First-principles data

## RuAl (Pm-3m), P trapped at a vacancy of Al, P next to 8 Ru and 6 Al
r²SCAN+rVV10 on rescaled r²SCAN geometries results
remark: not checked against measurements; the lone vacancy reconstructs, with one Ru atom moved from its own site to a site of Al
interstitial P–vacancy binding energy without zero-point correction (positive = attractive): 7.05 eV
E_b(P–vacancy) for interstitial P (positive = bound, incl. r²SCAN ZPE): 7.10 eV

## Ir (Fm-3m, #225), P bound to a monovacancy, phosphorus with 12 Ir in its first coordination shell
PBEsol on rescaled r²SCAN geometries results
remark: not checked against measurements; the small cell strains the interstitial, raising its energy
interstitial P–vacancy binding energy without zero-point correction (positive = attractive): 4.28 eV
E_b(P–vacancy) for interstitial P (positive = bound, incl. r²SCAN ZPE): 4.35 eV

## Rh (Fm-3m), P trapped at a vacancy, P next to 12 Rh
PBEsol on rescaled r²SCAN geometries results
remark: not checked against measurements
interstitial P–vacancy binding energy without zero-point correction (positive = attractive): 3.52 eV

## CuAl2 (I4/mcm), P trapped at a vacancy of Cu, P next to 2 Cu and 8 Al
RPBE on rescaled r²SCAN geometries results
remark: not checked against measurements
interstitial P–vacancy binding energy without zero-point correction (positive = attractive): 1.08 eV
E_b(P–vacancy) for interstitial P (positive = bound, incl. r²SCAN ZPE): 1.10 eV

## NiSi (Pnma, #62), P bound to the Ni vacancy, P with 5 Ni and 3 Si neighbors, one Si leaving its site to form the antisite Si_Ni
PBEsol on rescaled r²SCAN geometries results
remark: not checked against measurements
interstitial P–vacancy binding energy without zero-point correction (positive = attractive): 1.98 eV
E_b(P–vacancy) for interstitial P (positive = bound, incl. r²SCAN ZPE): 1.99 eV

## TiSi2 (Fddd, #70), P bound to the Ti vacancy, P coordinated by 7 Si and 4 Ti, one Si atom displaced from its own site onto the Ti sublattice
r²SCAN+rVV10 on rescaled r²SCAN geometries results
remark: not checked against measurements; a lower, broken-up form of the interstitial isn't counted
interstitial P–vacancy binding energy without zero-point correction (positive = attractive): 2.23 eV
E_b(P–vacancy) for interstitial P (positive = bound, incl. r²SCAN ZPE): 2.24 eV